Simulation summary

Task: estimate the r2SCAN+rVV10 result for a slab model of the orthorhombic Pca21 HfO₂ (111) surface (free-standing, 5 cation layers) (polar axis [001], NH₃-covered surfaces (3 NH₃/45 Å² each)) (remark: not checked against measurements).
Answer: mean bond length of NH3 bound to 1 cation (at the polarization's positive face) 2.40 Å, mean Bader charge of NH3 bound to 1 cation (at the polarization's positive face) 0.02 e, mean bond length of O bound to 2 cations (at the polarization's positive face) 2.05 Å, mean Bader charge of O bound to 2 cations (at the polarization's positive face) -1.31 e, mean bond length of O bound to 3 cations (at the polarization's positive face) 2.12 Å and mean Bader charge of O bound to 3 cations (at the polarization's positive face) -1.33 e